* Pd5ZnSe (space group P4/mmm), r2SCAN structure: r2SCAN with spin–orbit coupling + Boltzmann transport with a constant mean free path (remark: the same calculation in r2SCAN missed its lab check) nH(295 K) from the magnitude of the mean Hall coefficient 1.90 ×10²² cm⁻³, Hall-effect mobility at 295 K per nm of carrier mean free path 1.12 cm²/Vs
* Hf3P2 (space group #62), r2SCAN structure, axes b < c < a: HSE06 + Boltzmann transport with a constant mean free path (remark: the same calculation in r2SCAN missed its lab check) nH(295 K) from the magnitude of the mean Hall coefficient 0.476 ×10²² cm⁻³, Hall-effect mobility at 295 K per nm of carrier mean free path 4.61 cm²/Vs
* D022 TaNi3 (space group #139), r2SCAN structure: PBEsol + Boltzmann transport with a constant mean free path (remark: the same calculation in r2SCAN missed its lab check) nH(295 K) from the magnitude of the mean Hall coefficient 6.56 ×10²² cm⁻³, Hall-effect mobility at 295 K per nm of carrier mean free path 0.713 cm²/Vs
* Re2SbO6 (space group #15), r2SCAN structure, axes b < c < a: r2SCAN + Boltzmann transport with a constant mean free path (remark: this method missed its lab check; so anisotropic that a polycrystal's value can lie far from the mean; numerically unsure, as it hardly conducts in one direction) nH(295 K) from the magnitude of the mean Hall coefficient 0.887 ×10²² cm⁻³
* TiCuGe (space group #62), r2SCAN structure, axes b < a < c: PBEsol + Boltzmann transport with a constant mean free path (remark: the same calculation in r2SCAN missed its lab check) nH(295 K) from the magnitude of the mean Hall coefficient 2.60 ×10²² cm⁻³, Hall-effect mobility at 295 K per nm of carrier mean free path 1.24 cm²/Vs
* Heusler Cu2HfAl (space group #225), r2SCAN structure: r2SCAN + Boltzmann transport with a constant mean free path (remark: this method missed its lab check) nH(295 K) from the magnitude of the mean Hall coefficient 2.79 ×10²² cm⁻³, Hall-effect mobility at 295 K per nm of carrier mean free path 1.89 cm²/Vs
* half-Heusler MgPdSb, r2SCAN structure: r2SCAN with spin–orbit coupling + Boltzmann transport with a constant mean free path (remark: the same calculation in r2SCAN missed its lab check) nH(295 K) from the magnitude of the mean Hall coefficient 2.42 ×10²² cm⁻³, Hall-effect mobility at 295 K per nm of carrier mean free path 2.18 cm²/Vs
* Ca2Cu6P5 (space group I4/mmm), r2SCAN structure: LAK + Boltzmann transport with a constant mean free path (remark: the same calculation in r2SCAN missed its lab check) nH(295 K) from the magnitude of the mean Hall coefficient 0.479 ×10²² cm⁻³, Hall-effect mobility at 295 K per nm of carrier mean free path 3.81 cm²/Vs
* Sc4BCl6 (space group #55), r2SCAN structure, axes c < a < b: PBEsol + Boltzmann transport with a constant mean free path (remark: the same calculation in r2SCAN missed its lab check; so anisotropic that a polycrystal's value can lie far from the mean) nH(295 K) from the magnitude of the mean Hall coefficient 0.201 ×10²² cm⁻³, Hall-effect mobility at 295 K per nm of carrier mean free path 6.04 cm²/Vs
* LuPtGa (space group #62), r2SCAN structure, axes b < a < c: r2SCAN + Boltzmann transport with a constant mean free path (remark: this method missed its lab check; the bands' parts of the mean Hall coefficient nearly cancel, so unequal scattering could change even its sign; so anisotropic that a polycrystal's value can lie far from the mean) nH(295 K) from the magnitude of the mean Hall coefficient 10.3 ×10²² cm⁻³, Hall-effect mobility at 295 K per nm of carrier mean free path 0.426 cm²/Vs
* yttrium tetraboride (space group #127), r2SCAN structure: LAK + Boltzmann transport with a constant mean free path (remark: the same calculation in r2SCAN missed its lab check; so anisotropic that a polycrystal's value can lie far from the mean) nH(295 K) from the magnitude of the mean Hall coefficient 1.00 ×10²² cm⁻³, Hall-effect mobility at 295 K per nm of carrier mean free path 2.04 cm²/Vs
* LuNiGa (space group #62), r2SCAN structure, axes b < a < c: PBEsol + Boltzmann transport with a constant mean free path (remark: the same calculation in r2SCAN missed its lab check; so anisotropic that a polycrystal's value can lie far from the mean) nH(295 K) from the magnitude of the mean Hall coefficient 4.51 ×10²² cm⁻³, Hall-effect mobility at 295 K per nm of carrier mean free path 0.979 cm²/Vs
* cementite-type Pd3P, r2SCAN structure, axes c < a < b: LAK + Boltzmann transport with a constant mean free path (remark: the same calculation in r2SCAN missed its lab check) nH(295 K) from the magnitude of the mean Hall coefficient 7.41 ×10²² cm⁻³, Hall-effect mobility at 295 K per nm of carrier mean free path 0.473 cm²/Vs
* Ta2Co (space group #140), r2SCAN structure: HSE06 + Boltzmann transport with a constant mean free path (remark: the same calculation in r2SCAN missed its lab check) nH(295 K) from the magnitude of the mean Hall coefficient 5.83 ×10²² cm⁻³, Hall-effect mobility at 295 K per nm of carrier mean free path 0.837 cm²/Vs
* LaRu2Ge2 (space group #139), r2SCAN structure: r2SCAN + Boltzmann transport with a constant mean free path (remark: this method missed its lab check; so anisotropic that a polycrystal's value can lie far from the mean) nH(295 K) from the magnitude of the mean Hall coefficient 2.31 ×10²² cm⁻³, Hall-effect mobility at 295 K per nm of carrier mean free path 1.53 cm²/Vs
* B2 OsAl, r2SCAN structure: r2SCAN + Boltzmann transport with a constant mean free path (remark: this method missed its lab check) nH(295 K) from the magnitude of the mean Hall coefficient 4.72 ×10²² cm⁻³, Hall-effect mobility at 295 K per nm of carrier mean free path 2.37 cm²/Vs
* LuRh3B2 (space group #191), r2SCAN structure: HSE06 + Boltzmann transport with a constant mean free path (remark: the same calculation in r2SCAN missed its lab check; may not be converged; so anisotropic that a polycrystal's value can lie far from the mean) nH(295 K) from the magnitude of the mean Hall coefficient 1.31 ×10²² cm⁻³, Hall-effect mobility at 295 K per nm of carrier mean free path 3.80 cm²/Vs
* Zr5Ir3 (space group #193), r2SCAN structure: PBEsol + Boltzmann transport with a constant mean free path (remark: the same calculation in r2SCAN missed its lab check; so anisotropic that a polycrystal's value can lie far from the mean) nH(295 K) from the magnitude of the mean Hall coefficient 2.34 ×10²² cm⁻³, Hall-effect mobility at 295 K per nm of carrier mean free path 1.45 cm²/Vs
* AuAl (space group #11), r2SCAN structure, axes b < a < c: r2SCAN + Boltzmann transport with a constant mean free path (remark: this method missed its lab check; the bands' parts of the mean Hall coefficient nearly cancel, so unequal scattering could change even its sign; so anisotropic that a polycrystal's value can lie far from the mean) nH(295 K) from the magnitude of the mean Hall coefficient 10.3 ×10²² cm⁻³, Hall-effect mobility at 295 K per nm of carrier mean free path 0.448 cm²/Vs
* La2Rh2Cd (space group #127), r2SCAN structure: LAK + Boltzmann transport with a constant mean free path (remark: the same calculation in r2SCAN missed its lab check) nH(295 K) from the magnitude of the mean Hall coefficient 1.54 ×10²² cm⁻³, Hall-effect mobility at 295 K per nm of carrier mean free path 1.72 cm²/Vs
* LaNi (space group #63), r2SCAN structure, axes a < c < b: r2SCAN + Boltzmann transport with a constant mean free path (remark: this method missed its lab check; so anisotropic that a polycrystal's value can lie far from the mean) nH(295 K) from the magnitude of the mean Hall coefficient 6.46 ×10²² cm⁻³, Hall-effect mobility at 295 K per nm of carrier mean free path 0.822 cm²/Vs
* TiPdGe (space group #189), r2SCAN structure: PBEsol + Boltzmann transport with a constant mean free path (remark: the same calculation in r2SCAN missed its lab check; the mean Hall coefficient's sign depends on the scattering that is assumed) nH(295 K) from the magnitude of the mean Hall coefficient 5.17 ×10²² cm⁻³, Hall-effect mobility at 295 K per nm of carrier mean free path 0.255 cm²/Vs
* LaPdSn (space group Pnma), r2SCAN structure, axes b < a < c: PBEsol + Boltzmann transport with a constant mean free path (remark: the same calculation in r2SCAN missed its lab check) nH(295 K) from the magnitude of the mean Hall coefficient 4.76 ×10²² cm⁻³, Hall-effect mobility at 295 K per nm of carrier mean free path 0.656 cm²/Vs
* niobium gallium carbide MAX phase, r2SCAN structure: HSE06 + Boltzmann transport with a constant mean free path (remark: the same calculation in r2SCAN missed its lab check; so anisotropic that a polycrystal's value can lie far from the mean) nH(295 K) from the magnitude of the mean Hall coefficient 15.9 ×10²² cm⁻³, Hall-effect mobility at 295 K per nm of carrier mean free path 0.288 cm²/Vs